formula & case & theory & remark & result \\
\hline
a-InGaZnO4 (cooling rate 3 K/ps) & In atom (bonded to 5 O; 3.48 Å from the defect) at interstitial H (charge -1; as H on metal; nearest metals Ga at 1.7 Å, Zn at 1.9 Å, Ga at 2.4 Å, Ga at 2.6 Å and Ga at 3.2 Å) & DFT (r2SCAN) & such values missed their lab check, which had only other elements; a learned potential made the glass; usually not the lowest form at this charge & quadrupole coupling C_Q of ¹¹⁵In 171 MHz; field-gradient asymmetry η 0.50 \\
amorphous indium gallium zinc oxide with an atomic ratio of In:Ga:Zn = 10:1:1 & In atom (bonded to 6 O at 2.10 to 2.22 Å), no defects, quench #4 & DFT (r2SCAN) & such values missed their lab check, which had only other elements; a learned potential made the glass & quadrupole coupling C_Q of ¹¹⁵In 146 MHz; field-gradient asymmetry η 0.80 \\
amorphous indium gallium zinc oxide with an atomic ratio of In:Ga:Zn = 2:1:1 & In atom (bonded to 6 O; 2.66 Å from the defect) at interstitial H (charge +1; as a hydroxyl; nearest metals Ga at 2.5 Å, In at 2.7 Å, In at 3.0 Å, In at 3.3 Å and Zn at 3.5 Å) & LAK on r2SCAN geometries & such values missed their lab check, which had only other elements; a learned potential made the glass & quadrupole coupling C_Q of ¹¹⁵In 199 MHz \\
amorphous indium gallium zinc oxide with an atomic ratio of In:Ga:Zn = 3:1:2 & In atom (bonded to 6 O; to 5 O without the defect; 2.96 Å from the defect) at interstitial H (charge -1; as a hydroxyl; nearest metals In at 2.6 Å, In at 2.7 Å, In at 3.0 Å, In at 3.0 Å and In at 3.1 Å) & DFT (r2SCAN) & such values missed their lab check, which had only other elements; a learned potential made the glass; the structure isn't a minimum in HSE06; it may ionize in a larger cell; metals trap two of the electrons, and in HSE06 such forms are almost never as stable as charge +1; includes a lasting rearrangement of the glass & quadrupole coupling C_Q of ¹¹⁵In 116 MHz; field-gradient asymmetry η 0.22 \\
amorphous form of In2O3 & In atom (bonded to 5 O; 3.03 Å from the defect) at an O vacancy (charge 0; the missing O was bonded to 4 In; nearest metals In at 1.8 Å, In at 2.2 Å, In at 2.9 Å, In at 3.0 Å and In at 3.1 Å) & HSE06 on r2SCAN geometries & such values missed their lab check, which had only other elements; a learned potential made the glass; it may ionize in a larger cell; includes a lasting rearrangement of the glass; the sign means little, as η is near 1 & quadrupole coupling C_Q of ¹¹⁵In -357 MHz \\
amorphous indium gallium zinc oxide with an atomic ratio of In:Ga:Zn = 3:1:1 & In atom (bonded to 6 O at 2.11 to 2.29 Å), no defects, quench #4 & r2SCAN with semicore states & such values missed their lab check, which had only other elements; a learned potential made the glass & quadrupole coupling C_Q of ¹¹⁵In 142 MHz \\